ordered Sn0.25Ge0.5625Si0.1875 (P3m1, #156) / PBE+D3(BJ) (remark: doubtful: it includes the strain energy of another functional's geometry) / formation energy 0.1 eV/atom
ordered In0.5Ga0.5N (P3m1, #156) / PET-MAD-S 1.6 (machine-learned potential) / formation energy -0.3 eV/atom
In4Sb3N (P-43m, #215) / PBE / formation energy 0.1 eV/atom
CoNb3S6 (P6322, #182) / PET-OMat-S (machine-learned potential) / formation energy -1.0 eV/atom
ordered Sc0.5Ga0.5N (Fd-3m, #227) / PBEsol / formation energy -1.1 eV/atom
ReSSe (P-3m1, #164) / PBE+D3(BJ) / formation energy -0.3 eV/atom
BaSrTiSnO6 (Pmmm, #47) / LDA / formation energy -3.0 eV/atom
In9Al2GaAs12 (Cm, #8) / r²SCAN (remark: doubtful: it includes the strain energy of another functional's geometry) / formation energy -0.4 eV/atom
B2PN (P-4m2, #115) / SevenNet-l3i5 (machine-learned potential) (remark: doubtful: it relaxed to a cell whose proportions differ from the given one's by over 8%) / formation energy -0.4 eV/atom
NiCrO4 (C2/m, #12), 2D sheet, layer number N = 1 / PBE+D3(BJ) / formation energy -1.1 eV/atom
Ge2Al2S5 (P-3m1) / SevenNet-0 (machine-learned potential) (remark: doubtful: it includes the strain energy of another functional's geometry) / formation energy -0.6 eV/atom
Ta2Ga3 (P4/m) / PBE / formation energy -0.1 eV/atom
GaAlO3 (Cm, #8) / PBE / formation energy -2.4 eV/atom
LiCa4GaAs4 (Cm) / PBEsol (remark: doubtful: it includes the strain energy of another functional's geometry) / formation energy -1.0 eV/atom
PdSbTe (P213, #198) / PBE / formation energy -0.4 eV/atom
Y3TaO7 (Cmcm, #63) / PBEsol (remark: doubtful: it includes the strain energy of another functional's geometry) / formation energy -3.5 eV/atom
ordered Al0.125In0.25Ga0.625As (I-4m2, #119) / PET-MAD-S 1.6 (machine-learned potential) / formation energy -0.4 eV/atom
Ta2W3Ge2Si8 (Fmm2) / r²SCAN+rVV10 / formation energy -0.3 eV/atom
Ga4Al2N3P3 (P3m1, #156) / PBEsol / formation energy -0.5 eV/atom
D019 Ti3In (P63/mmc, #194) / r²SCAN (remark: doubtful: it includes the strain energy of another functional's geometry) / formation energy -0.2 eV/atom
Fe2Ni3Zn (P4/mmm, #123) / PET-OMat-S (machine-learned potential) / formation energy -0.1 eV/atom
A-type Y2O3 (P-3m1, #164) / MACE-MPA-0+D3(BJ) (machine-learned potential) / formation energy -3.7 eV/atom; vs lab value: Y2O3 (Ia-3): formation enthalpy = -1906 kJ/mol (298 K)
Ga4Al2As5P (P1, #1) / MACE-MPA-0 (machine-learned potential) / formation energy -0.4 eV/atom
ordered Si0.5Ge2.5N4 (I-4, #82) / WC (remark: doubtful: it includes the strain energy of another functional's geometry) / formation energy -0.2 eV/atom